Calculated properties

At the RPBE on r2SCAN+rVV10 geometries level, one V atom on free-standing monolayer 1H-WSe2 with one W vacancy (remark: not checked against measurements; leaving the opening costs more) shows an energy barrier for passing through the monolayer from its lowest-energy site of 6.13 eV.